DFT results

Crystal & Symmetry & System & Method & Remark & Result \\
\hline
amorphous InGaZnO4 of low density (5.24 g/cm³) & - & H atom (neighbours Zn at 1.79 Å (which has 3 O), In at 1.86 Å (5 O); nearest O at 2.60 and 2.64 Å) at interstitial H (charge -1; as H on metal; nearest metals Zn at 1.8 Å, In at 1.9 Å, In at 2.8 Å, Ga at 2.8 Å and In at 3.1 Å) & r²SCAN & such values missed their lab check, which had only other elements; a learned potential made the glass; usually not the lowest form at this charge & ²H C_Q 0.053 MHz; asymmetry parameter η of the electric field gradient tensor 0.18 \\
the reaction SiFCH3* → SiCH3* + F* on Si-terminated MnP-type RhSi(011) (axes b < a < c) & - & - & harmonic transition-state theory on optB88-vdW//rev-vdW-DF2 & the same calculation in rev-vdW-DF2 missed its lab check on barriers & log10 of the rate constant of the forward reaction in s⁻¹ at 200 °C 8.6; log10 of the rate constant of the forward reaction in s⁻¹ at 300 °C 9.3; log10 of the rate constant of the forward reaction in s⁻¹ at 400 °C 9.8; log10 of the reverse rate constant in s⁻¹ at 300 °C, per site at unit coverages 9.0 \\
gaseous CoH & - & name: cobalt monohydride & ωB97M-V//ωB97X-D3(BJ) & a ground state's spin is unsure & E(anion//anion) − E(anion//neutral) -0.02 eV \\
amorphous SiO$_2$ with a surface OH density of 4.1 nm⁻² & - & etch step (*O)2Si(OH)2 + H3PO4(g) → (*O)Si(OH)2(OPO(OH)2) + *OH (H3PO4 breaking the Si-O back bond; once the site has reacted with 1 H2O), reaction site: Si, initial bonds to O: 1.61, 1.63, 1.63 and 1.63 Å, bond broken: 1.63 Å, cell area: 1.45 nm² & transition-state theory on rev-vdW-DF2//r²SCAN+rVV10 & r2SCAN+rVV10 missed its lab check on barriers; a higher saddle may lie on the way; one patch of a glass that a learned potential made; one site of one small amorphous model; the surface is metastable, as it has a lower form & log₁₀ of the barrier-crossing rate (s⁻¹ per free site) from the gas phase at 250 °C and 1 Torr 1.1; log₁₀ of the barrier-crossing rate (s⁻¹ per free site) from the gas phase at 600 °C and 1 Torr 0.2; common logarithm of the rate coefficient in s⁻¹ for crossing the barrier from the adsorbed state at 25 °C -6.5; common logarithm of the rate coefficient in s⁻¹ for crossing the barrier from the adsorbed state at 250 °C 1.6; common logarithm of the rate coefficient in s⁻¹ for crossing the barrier from the adsorbed state at 600 °C 5.9 \\
boron nitride & F$\bar{4}$3m, no. 216 & interstitial magnesium ($\mathrm{Mg_{i}}$), charge state +2, free-carrier scattering neglected, defect concentration 1 × 10²⁰ cm⁻³ & r²SCAN + T-matrix and Boltzmann transport & this method missed its lab check on dopants that give free carriers; the defect's scattering is probably a little low & κ$_{ph}$ at T = 200 K 531 W/m-K; κ$_{ph}$ at T = 400 K 241 W/m-K; κ$_{ph}$ at T = 600 K 202 W/m-K \\
fluorinated monoclinic HfO2(-111), with 18.3 F per nm² & - & ligand transfer F* + SiCl2(CH3)2 → Cl* + SiFCl(CH3)2, which hands Cl to a top Hf atom (originally bonded to 5 F and 3 O), 1.31 nm² cell & transition-state theory on RPBE//r²SCAN+rVV10 & r2SCAN+rVV10 missed its lab check on barriers; a lower path may exist; the starting site has a lower form; the surface is metastable, as it has a lower form & log10 r (r in s⁻¹ per free site) from the gas phase at 1 Torr, 150 °C -27.9; log10 r (r in s⁻¹ per free site) from the gas phase at 1 Torr, 250 °C -22.5; log10 r (r in s⁻¹ per free site) from the gas phase at 1 Torr, 350 °C -18.9 \\
gaseous W(OH)4 & - & name: tetrahydroxotungsten & r²SCAN-D4//ωB97X-D3(BJ) & - & E$_{el}$(S = 1) − E$_{el}$(S = 0) 0.34 eV \\
Ta segregated to the coincidence interface between Ru(0001) and Si-terminated 3C-SiC(111) & - & one solute per 0.76 nm² of interface, lattice-matched at 4:3 surface cells with a 30° twist, mismatch strain of 1.4% and 1.4% taken up by SiC & GGA-PBEsol & the same calculation in r2SCAN missed its lab check; an idealized interface, with no sites tried inside the SiC; a lower, rearranged form on a fracture surface isn't counted; includes a transfer of charge that parted faces wouldn't have & Rice-Wang embrittlement energy per solute atom, signed negative for embrittlers and positive for cohesion enhancers, solute ending up on the SiC fracture surface 2.95 eV \\
perovskite SrTiO$_3$:Ca (4 Ca_Sr per 8 f.u.) & - & one quasi-random arrangement, film strained 0% biaxially in the (111) plane, P1 structure & DFT-LDA & not checked against measurements & in-plane stress (σ$_{xx}$ + σ$_{yy}$)/2 (tensile positive) 0.2 GPa \\
β-Si3N4(0001) with 6.0 NH2 and 6.0 NH per nm² & - & O atom (in O2; bonded to O) of reacted O3 (split into O2 (on Si) and H2NO (with NH2 from the slab, with no bond to the surface)), coverage 0.67 per nm² & r²SCAN on r²SCAN+rVV10 geometries & other products may be lower & Bader charge on O in the ground state -0.25 e \\
V_Ge in free-standing phosphorene-like (puckered) monolayer GeSe & - & - & HSE & not checked against measurements & formation energy when neutral (from diamond-structure Ge) 0.73 eV; formation energy in charge state 0 with the chemical potentials at the Ge-rich limit 0.73 eV; formation energy in charge state 0 with the chemical potentials at the Se-rich limit 0.37 eV \\
hydroxylated α-Al2O3(0001), with 15.3 bridging OH per nm² & - & band of the Al-O stretch of OH bonded to two Al (mixed with the motion of the slab's own bonds; 3 modes per cell) at the reacting site after the step O-H* + HfCl4 → O-HfCl3* + HCl, 1.4 nm² cell & rev-vdW-DF2 & the product may have lower forms & average bond length for the stretching mode 1.811 Å \\
the gas-phase reaction GeH3(OiPr) → GeH3(OH) + propene & - & - & r²SCAN-D4//PBE0-D3(BJ) & not checked against measurements & enthalpy of activation at 298 K (one step) 232.2 kJ mol⁻¹ \\
polar orthorhombic (Pca21) ZrO2 with Sn on 3.12% of the cation sites and uncompensated vacancies on 3.12% of the O sites & - & stress-free, one quasi-random Zr31SnO62 cell & DFT-LDA & not checked against measurements & arithmetic mean of the Voigt and Reuss bulk moduli 204 GPa; G$_H$ 101 GPa \\
cyclo[CH$_2$CH$_2$CH$_2$CH$_2$CH$_2$CH]* + * → cyclo[CH$_2$CH$_2$CH$_2$CH$_2$CHCH]* + H* over Ru(0001) & - & - & optB88-vdW//rev-vdW-DF2 & the same calculation in rev-vdW-DF2 missed its lab check & forward barrier E$_a$,fwd, referenced to the adsorbed reactant 0.39 eV \\
Σ5 (001) twist grain boundary in fcc Rh & - & - & GGA-PBEsol & the same calculation in r2SCAN missed its lab check & σ$_{GB}$ (grain boundary energy) 1.341 J/m2 \\
gas-phase reaction MoO2Cl2 + C6H5OH → MoO2(OC6H5)Cl + HCl & - & second reactant: a molecular model of a phenolic hydroxyl; surface modeled: an oxidised carbon mask, or a resist & ωB97M-V//ωB97X-D3(BJ) & not checked against measurements & 298 K reaction enthalpy 11.3 kJ mol⁻¹; reaction free energy ΔG at 100 °C and 1 bar 19.5 kJ mol⁻¹; reaction free energy ΔG at 200 °C and 1 bar 22.6 kJ mol⁻¹; reaction free energy ΔG at 300 °C and 1 bar 25.7 kJ mol⁻¹; reaction free energy ΔG at 400 °C and 1 bar 29.0 kJ mol⁻¹ \\
an isolated pair of neutral Cu and Sb atoms & - & lowest electronic state found, classical scattering by the repulsive part of the potential, by centre-of-mass energy & scalar-relativistic CCSD(T) & not checked against measurements & σ$_m$ at 100 eV 4.36 Å²; σ$_m$ at 300 eV 2.82 Å² \\
HfI$_4$ adsorbed on TiN(111) with a full monolayer of NH at the next N lattice sites & - & 1.08 intact molecules per nm² & r²SCAN+rVV10 & not checked against measurements; an idealized termination & electronic adsorption energy ΔE$_{ads}$, exothermic negative -1.91 eV \\
polar orthorhombic (Pca21) ZrO2 with Gd on 6.25% of the cation sites and compensating vacancies on 1.56% of the O sites & - & (001) film at +1% biaxial strain, one quasi-random Zr30Gd2O63 cell, single domain, axis 1 the long one and 3 along the polarization as counted from fluorite & r²SCAN & not checked against measurements & piezoelectric stress coefficient e$_{33}$ -1.39 C/m2; piezoelectric stress coefficient e$_{31}$ -1.86 C/m2; piezoelectric stress coefficient e$_{32}$ -1.71 C/m2; piezoelectric stress coefficient e$_{15}$ -0.25 C/m2; piezoelectric stress coefficient e$_{24}$ 0.75 C/m2 \\
surface reaction MoO$_2$Cl$_2$_ads → MoOCl$_2$_ads + O_ads on Mo(110) with 5.3 × 10¹⁴ cm⁻² of preadsorbed Cl & - & slab cell with a surface area of 1.12 nm² & harmonic transition-state theory on optB88-vdW//rev-vdW-DF2 & the same calculation in rev-vdW-DF2 missed its lab check on clean surfaces' barriers; the layer rearranges into a higher form than its reference, and a lower one may exist; an adsorbed state may be short-lived; it may split as it lands; may be too fast, as any rise to the separated fragments isn't counted & log10 of the rate constant of the forward reaction in s⁻¹ at 200 °C 10.0; log10 of the rate constant of the forward reaction in s⁻¹ at 300 °C 10.4; log10 of the rate constant of the forward reaction in s⁻¹ at 400 °C 10.8 \\
Rh atom dissolved interstitially in amorphous Cu$_{50}$Ta$_{50}$ & - & atom relaxed after insertion at the largest voids, unweighted mean over sites & r²SCAN & a learned potential made the glass & atoms-in-molecules (AIM) charge on Rh in its relaxed site -0.97 e; atoms-in-molecules (AIM) volume of Rh at its stable site 17.5 Å3; magnetic moment of Rh at its equilibrium site 0.0 μB; nearest-neighbor distance of Rh in the relaxed structure 2.44 Å \\
elemental silicon-I & - & complex formed by platinum on a lattice site and interstitial oxygen ($\mathrm{Pt_{Si}}$–$\mathrm{O_{i}}$), charge +1, spin 1/2, about Cs symmetry, nucleus: Pt with 4 Si at 2.33 to 2.37 Å, part of the defect and with the most spin & DD-PBE0 on HSE06 geometries & transition-metal guests' couplings missed their lab check; probably depends on the cell's size; the orbital term is left out, and may be large & axial component (A$_∥$ − A$_{iso}$)/2 of the ¹⁹⁵Pt hyperfine tensor 163 MHz \\
Ru(0001), with a quarter layer of O in hcp hollows (2×2) versus amorphous SiO2 with 4.1 OH per nm² & - & initial uptake of tricarbonyl(trimethylenemethane)ruthenium with no inhibitor, precursor at 10 Pa & transition-state theory on optB88-vdW//r²SCAN+rVV10 (no better than guessing on published processes) & r2SCAN+rVV10 missed its lab check on sticking probabilities; first steps on ideal surfaces, not a film's selectivity; one patch of a glass that a learned potential made; the reference surface relaxed to a lower form; the slab has a lower form; this approach missed its lab check on selectivity; uptake on O-covered Ru may be too high & log10 of the uptake rate on O-covered Ru over that on SiO2 (150 °C) 4.6 \\